Simulation summary

Hf2ZrTaTi8 (space group C2/m) by r2SCAN -> average bond length from Zr to its 14 closest atoms 3.080 Å, average bond length from Ta to its 14 closest atoms 3.033 Å